Formula  Space group  Case  Theory  Remark  Result
tetragonal YCo₂Si₂  I4/mmm  neutral Co-on-Si antisite defect, calculated in a cell of 25 atoms  r2SCAN  -  mean density of states in a window of roughly ±0.4 eV centred on EF 0.574 states/eV per atom
rhombohedral TaNbC₂  R3m  neutral C-site vacancy (site 1 of 2), calculated in a cell of 28 atoms  r2SCAN-L  -  mean density of states in a window of roughly ±0.4 eV centred on EF 0.259 states/eV per atom
spinel Mg₂VO₄  -  Ir on the Mg site, 1 of 8 replaced  LDA  -  mean density of states in a window of roughly ±0.4 eV centred on EF 0.365 states/eV per atom; spin polarisation near the Fermi level 83.77 %; cell spin magnetic moment 5.005 μ_B; maximum site-projected spin moment 1.119 μ_B
orthorhombic Sn₂CdTe₃  Fmmm  -  HSE06  -  mean density of states in a window of roughly ±0.4 eV centred on EF 0.145 states/eV per atom
orthorhombic MgZnSn  Cmc2₁  -  OFR2  doubtful  mean density of states in a window of roughly ±0.4 eV centred on EF 0.242 states/eV per atom
triclinic GaAl₃N₂As₂  P1  -  r2SCAN  -  mean density of states in a window of roughly ±0.4 eV centred on EF 0.041 states/eV per atom
cubic ZrAgPdSn  F4̄3m  -  PBEsol  -  mean density of states in a window of roughly ±0.4 eV centred on EF 0.406 states/eV per atom
triclinic Ti₃Nb₂Ru₅  P1̄  Hf on the Nb site, 1 of 6 replaced  HSE06  -  mean density of states in a window of roughly ±0.4 eV centred on EF 0.362 states/eV per atom
tetragonal Sr₂Zn₄GeSi₃  P4̄m2  -  r2SCAN  -  mean density of states in a window of roughly ±0.4 eV centred on EF 0.189 states/eV per atom
orthorhombic Sr₃InO  Pmma  neutral Sr-site vacancy (9-fold site), calculated in a cell of 30 atoms  HSE06  -  mean density of states in a window of roughly ±0.4 eV centred on EF 0.415 states/eV per atom
tetragonal Y₂CoNiB₂N₂  P4̄m2  Cd on the Co site, 1 of 4 replaced  HSE06  -  mean density of states in a window of roughly ±0.4 eV centred on EF 0.261 states/eV per atom
Ba3V2O3S4  P63  Sc substituting for V (3-fold site), 1 in 4  PBEsol  -  mean density of states in a window of roughly ±0.4 eV centred on EF 0.201 states/eV per atom; spin polarisation near the Fermi level 68.50 %; cell spin magnetic moment 1.663 μ_B; maximum site-projected spin moment 0.857 μ_B